Mg4YAu5 (P4/mmm), Al substituting for Mg (next to 8 Au and 6 Mg), 1 in 16 by PET-OMat-S (machine-learned potential) -> substitution energy 0.42 eV
antifluorite Mg2Ge (Fm-3m), Sb substituting for Mg, 1 in 32 by r2SCAN+SOC -> substitution energy 2.47 eV
Pt2Ge (P31m, trigonal), Cd dopant on a Pt site (Cd_{Pt}) (10-fold site), 1 of 18 replaced by PBEsol -> substitution energy 1.02 eV
In6P2As3Sb (P3m1, trigonal), Sn dopant on a P site (Sn_{P}) (site 1 of 2), 1 of 6 replaced by HSE06 (remark: doubtful: it includes the strain energy of another functional's geometry) -> substitution energy 0.66 eV
TaAs (I41md), V substituting for Ta, 1 in 18 by PET-MAD-S 1.6 (machine-learned potential) -> substitution energy 0.24 eV
SrRh2SiGe (Cmme, orthorhombic), As dopant on a Si site (As_{Si}), 1 of 6 replaced by PET-OMat-S (machine-learned potential) -> substitution energy 0.23 eV
Ca3BPO3 (P63/mmc), Ge substituting for B, 1 in 6 by r2SCAN+rVV10 -> substitution energy 4.52 eV
Ca2TaPt3Ge4 (C222, orthorhombic), Al dopant on a Ge site (Al_{Ge}) (site 3 of 3), 1 of 12 replaced by PBEsol -> substitution energy 0.73 eV
double perovskite MgLa2GeO6, As dopant on an O site (As_{O}), 1 of 18 replaced by MACE-MPA-0 (machine-learned potential) -> substitution energy 6.98 eV
Pd3Te4 (C2/m, monoclinic), Br dopant on a Te site (Br_{Te}) (4-fold site), 1 of 16 replaced by HSE06 (remark: doubtful: it includes the strain energy of another functional's geometry) -> substitution energy 0.19 eV
CaPd4Ga6 (P-6m2, hexagonal), Pt dopant on a Pd site (Pt_{Pd}) (9-fold site), 1 of 12 replaced by HSE06 -> substitution energy -0.35 eV
ZrGe (zirconium monogermanide) (Pnma, orthorhombic), Al dopant on a Ge site (Al_{Ge}), 1 of 16 replaced by TM (remark: doubtful: it includes the strain energy of another functional's geometry) -> substitution energy 0.63 eV
La3Pd5Si (C2/m), Pt substituting for Pd (12-fold site), 1 in 20 by PBEsol -> substitution energy -0.41 eV
Cu3VSe2Te2 (Cmm2, orthorhombic), Bi dopant on a Te site (Bi_{Te}), 1 of 8 replaced by r2SCAN -> substitution energy 1.74 eV
ordered Cd0.5Zn0.5Te (P3m1, trigonal), Ag dopant on a Zn site (Ag_{Zn}), 1 of 9 replaced by PBEsol -> substitution energy 1.06 eV
HfMoNi6 (P-6m2, hexagonal), Co dopant on a Ni site (Co_{Ni}) (site 1 of 2), 1 of 18 replaced by PBEsol -> substitution energy 0.13 eV
TlP5 (Pmc21), S substituting for P (site 4 of 8), 1 in 20 by PBEsol -> substitution energy 0.14 eV
Sc4SnBiN2 (P-6m2, hexagonal), O dopant on a N site (O_{N}), 1 of 8 replaced by HSE06 -> substitution energy -1.60 eV
ordered InP0.25As0.25Sb0.5 (P3m1, trigonal), Se dopant on an As site (Se_{As}), 1 of 4 replaced by LDA (remark: doubtful: it includes the strain energy of another functional's geometry) -> substitution energy -0.09 eV
Hg2Zn3S5 (Cm), Al substituting for Zn (site 3 of 3), 1 in 9 by vdW-DF-C09 (remark: doubtful: it includes the strain energy of another functional's geometry) -> substitution energy -0.05 eV
Sr2CuO3 (distrontium cuprate) (Immm, orthorhombic), Ir dopant on a Sr site (Ir_{Sr}), 1 of 10 replaced by r2SCAN (remark: doubtful: the cells may differ in a second way, such as a distortion that only some of them made, so their differences needn't come from the stated change) -> substitution energy 8.19 eV
wolframite-type nickel molybdate (P2/c, monoclinic), Bi dopant on a Mo site (Bi_{Mo}), 1 of 8 replaced by SOGGA (remark: not the ground state; doubtful: it includes the strain energy of another functional's geometry) -> substitution energy 5.14 eV
stannite-type Cu2HgSnSe4, Ru dopant on a Sn site (Ru_{Sn}), 1 of 5 replaced by r2SCAN -> substitution energy 1.41 eV
LiSrBi (Pnma, orthorhombic), Ba dopant on a Sr site (Ba_{Sr}), 1 of 8 replaced by PBEsol -> substitution energy 0.04 eV